- orthorhombic TaTiMo$_2$Al$_{12}$ (#69): PBEsol near-Fermi-level density of states (DOS, window half-width ≈ 0.4 eV) 0.388 states/eV per atom
- TiMoAlN (P63mc), V substituting for Mo, 1 in 8: optB88-vdW near-Fermi-level density of states (DOS, window half-width ≈ 0.4 eV) 0.594 states/eV per atom
- tetragonal BaIrPtGa$_2$ (#129): PBEsol near-Fermi-level density of states (DOS, window half-width ≈ 0.4 eV) 0.453 states/eV per atom
- tetragonal Pd$_2$AuCu$_9$ (#123): PBEsol near-Fermi-level density of states (DOS, window half-width ≈ 0.4 eV) 0.307 states/eV per atom
- Mg4Rh3Ni (R-3m), Sn substituting for Mg (next to 3 Ni and 5 Rh), 1 in 16: r2SCAN+rVV10 near-Fermi-level density of states (DOS, window half-width ≈ 0.4 eV) 0.432 states/eV per atom
- orthorhombic Ca$_5$Cu$_2$Cd (#69), strontium-on-calcium substitution (SrCa) (9-fold site), substitution level 1/20: HSE06 near-Fermi-level density of states (DOS, window half-width ≈ 0.4 eV) 0.556 states/eV per atom
- Au5Ag (P-6m2): rMS-RPBEl (remark: doubtful) near-Fermi-level density of states (DOS, window half-width ≈ 0.4 eV) 0.331 states/eV per atom
- tetragonal Ru$_3$CoNi$_2$Al$_6$ (#139): LDA near-Fermi-level density of states (DOS, window half-width ≈ 0.4 eV) 0.283 states/eV per atom
- cubic YScAl$_4$ (#216): PBEsol near-Fermi-level density of states (DOS, window half-width ≈ 0.4 eV) 0.563 states/eV per atom
- orthorhombic Zr$_2$CoNiSb$_2$ (#43), platinum-on-cobalt substitution (PtCo), substitution level 1/4: PBEsol near-Fermi-level density of states (DOS, window half-width ≈ 0.4 eV) 0.533 states/eV per atom
- Rh5PtAl6 (C2/m): r2SCAN+SOC near-Fermi-level density of states (DOS, window half-width ≈ 0.4 eV) 0.314 states/eV per atom
- hexagonal VMoIr$_6$ (#187): LDA near-Fermi-level density of states (DOS, window half-width ≈ 0.4 eV) 0.545 states/eV per atom
- monoclinic NbMo$_3$S$_6$Se$_2$ (#6), arsenic-on-selenium substitution (AsSe) (next to 1 Mo and 2 Nb), substitution level 1/4: r2SCAN+D3(BJ) near-Fermi-level density of states (DOS, window half-width ≈ 0.4 eV) 0.289 states/eV per atom
- rhombohedral Ge$_7$Si$_5$C$_2$ (#160), neutral missing silicon atom (VSi) (next to 4 Ge), supercell of 42 atoms: PBEsol near-Fermi-level density of states (DOS, window half-width ≈ 0.4 eV) 0.177 states/eV per atom
- trigonal V$_4$CP$_2$N (#164), neutral antisite nitrogen on the phosphorus sublattice ($\mathrm{N_{P}}$), supercell of 32 atoms: PBEsol near-Fermi-level density of states (DOS, window half-width ≈ 0.4 eV) 0.613 states/eV per atom
- Ca2CoNiN2 (P42/mnm), C substituting for N, 1 in 8: r²SCAN near-Fermi-level density of states (DOS, window half-width ≈ 0.4 eV) 0.338 states/eV per atom, spin polarization ratio near the Fermi energy 33.67 %, net spin magnetic moment per cell 3.009 μB, largest single-site spin moment (m$_{max}$) 1.255 μB